{"compound": "Aurivillius-phase strontium bismuth tantalate", "space_group": "#36", "system": "iridium atom occupying a bismuth lattice site", "method": "DFT (r2SCAN)", "distance from the Ir atom to its nearest neighbour, O (charge +6) [Å]": 1.72, "displacement of the Ir atom from the lattice site (charge +6) [Å]": 1.28, "distance from the Ir atom to its nearest neighbour, O (charge +2) [Å]": 1.89, "displacement of the Ir atom from the lattice site (charge +2) [Å]": 0.48, "distance from the Ir atom to its nearest neighbour, O (charge +1) [Å]": 1.94, "displacement of the Ir atom from the lattice site (charge +1) [Å]": 0.46}
{"compound": "MgAl2O4 spinel", "space_group": "Fd-3m", "system": "Ir_Al defect", "method": "hybrid DFT (HSE06)", "remark": "this charge state isn't settled", "distance from the Ir atom to its nearest neighbour, O (charge -1) [Å]": 2.08, "displacement of the Ir atom from the lattice site (charge -1) [Å]": 0.00, "distance from the Ir atom to its nearest neighbour, O (charge -2) [Å]": 2.08, "displacement of the Ir atom from the lattice site (charge -2) [Å]": 0.03}